Calculated properties

Within r2SCAN+rVV10//rev-vdW-DF2, conversion of surface-bound cyclo[C(O)CCHCHCHCHCHCH] to cyclo[C(O)CCCHCHCHCHCH] by O adatoms, with OH* as co-product, on Cu(111) (remark: not checked against measurements) is found to have a ΔE_rxn (species adsorbed separately) of 0.10 eV. CCN* → C2* + N* on Co/Si-terminated CoSi(100) was studied in RPBE//rev-vdW-DF2 (remark: not checked against measurements), where its ΔE_rxn (species adsorbed separately) equals 0.63 eV. the dissociation of IrO(hfac)* into IrO* and hfac* on Ir(111) (hfac: hexafluoroacetylacetonate) was studied in rev-vdW-DF2 (remark: this method puts whole depositions too far uphill), where its ΔE_rxn (species adsorbed separately) equals -0.57 eV. Within r2SCAN+rVV10//rev-vdW-DF2, Mo(NH)Cl3* → MoNCl3* + H* on the Mo/N-terminated β-Mo2N(001) surface (remark: this method puts whole depositions too far uphill; the program warned about an electronic state) is found to have a ΔE_rxn (species adsorbed separately) of -0.12 eV.